Simulation summary

PBEsol gives a neutral Fe vacancy (site 3 of 6) in MnFe14Ge (Cmmm) (32-atom cell) a density of states within about 0.4 eV of the Fermi level of 1.017 states/eV per atom, a spin polarisation near the Fermi level of 23.62 %, a net spin moment of the cell of 58.75 μB and a largest spin moment on one atom of 2.278 μB.